Computed values

Bi1 Sc5 Se4(001) slab in #71, d_slab = 9.7 Å by PBEsol → DOS near E_F (about ±0.2 eV) 0.661 states/eV per atom
ZrIr2Si, (001) film, about 10 Å thick (on the ordered crystal's own axes), with Ru for the outermost Ir by HSE06 → DOS near E_F (about ±0.2 eV) 0.440 states/eV per atom
Fe7 Ga3(100) slab in #12, d_slab = 12.7 Å by r2SCAN+rVV10 → DOS near E_F (about ±0.2 eV) 0.530 states/eV per atom, DOS spin polarization near E_F -37.97 %, maximum local spin moment 2.982 μB
Ir3 Sn4, film, in (10-11) orientation,, ~7 Å thick, outermost Sn replaced by Si by r2SCAN (remark: doubtful) → DOS near E_F (about ±0.2 eV) 0.367 states/eV per atom
Hf3 Pt2 Sc1, film, in (110) orientation,, roughly 8 angstroms thick, using the ordered phase's crystallographic axes, outermost scandium atoms replaced by yttrium by HSE06 → DOS near E_F (about ±0.2 eV) 0.531 states/eV per atom
N4 Nb1 Ti1 Zr2 in #99 by r2SCAN+SOC → DOS near E_F (about ±0.2 eV) 0.356 states/eV per atom
B4 Cr1 W3 in #44 by LDA → DOS near E_F (about ±0.2 eV) 0.438 states/eV per atom
ordered In0.5Ga1.5NAs in #8 by LDA → DOS near E_F (about ±0.2 eV) 0.188 states/eV per atom
Au4 Pt1 Y5(101) slab in #123, d_slab = 10.4 Å by HSE06 → DOS near E_F (about ±0.2 eV) 0.477 states/eV per atom
Mg3IrAu2 in P4/mmm, (110) surface, 11.0 Å film by HSE06 → DOS near E_F (about ±0.2 eV) 0.331 states/eV per atom
Sc2WBiO8 in Cmmm, (010) surface, 6.9 Å film by WC → DOS near E_F (about ±0.2 eV) 0.138 states/eV per atom
BaNi2Ga2 in I4/mmm, (100) surface, 10.4 Å film by HSEsol → DOS near E_F (about ±0.2 eV) 0.491 states/eV per atom
SrAgAl2Si in Imm2 by PBEsol → DOS near E_F (about ±0.2 eV) 0.218 states/eV per atom
gadolinium monophosphide in #225 by LDA (VWN) → DOS near E_F (about ±0.2 eV) 0.117 states/eV per atom, DOS spin polarization near E_F 33.81 %, maximum local spin moment 6.946 μB
Mg2La3In4 in C2/m, (010) surface, 9.9 Å film by HSE06 → DOS near E_F (about ±0.2 eV) 0.549 states/eV per atom
Cr3Pd2 in I4/mmm, (110) surface, 5.9 Å film by r2SCAN+SOC (remark: doubtful) → DOS near E_F (about ±0.2 eV) 0.971 states/eV per atom, maximum local spin moment 3.946 μB, largest single-atom μ_orb (magnitude) 0.027 μB
Sc3SeS2 in Immm, (001) surface, 11.1 Å film by optB86b-vdW → DOS near E_F (about ±0.2 eV) 0.623 states/eV per atom
ordered LaNiGe0.5Si0.5 in #187 by PBEsol → DOS near E_F (about ±0.2 eV) 0.953 states/eV per atom, G_H 28.66 GPa, modulus of elasticity (Hill average) 78.29 GPa, stiffness matrix element C11 144.4 GPa, stiffness matrix element C12 100.2 GPa, stiffness matrix element C13 67.31 GPa
Fe1 Ni5 Pd2 in #139 by HSE06 → DOS near E_F (about ±0.2 eV) 0.245 states/eV per atom, DOS spin polarization near E_F -16.06 %, maximum local spin moment 3.486 μB
Ba1 Ga2 Pd2 Y1(11-20) slab in #164, d_slab = 4.5 Å by r2SCAN+SOC → DOS near E_F (about ±0.2 eV) 0.835 states/eV per atom
Ru3RhPt2 in P3m1, (11-20) surface, 4.1 Å film by HSE06 (remark: doubtful) → DOS near E_F (about ±0.2 eV) 0.827 states/eV per atom
Ru4Ir4Ni in I4/mmm, (100) surface, 8.0 Å film by PBEsol → DOS near E_F (about ±0.2 eV) 1.322 states/eV per atom
Ca3 Pd1, film, in (010) orientation,, ≈10-Å-thick layer by optB86b-vdW → DOS near E_F (about ±0.2 eV) 0.672 states/eV per atom
Sc4ZrRh5 in P4/mmm, (101) surface, 12.4 Å film by HSE03 → DOS near E_F (about ±0.2 eV) 0.528 states/eV per atom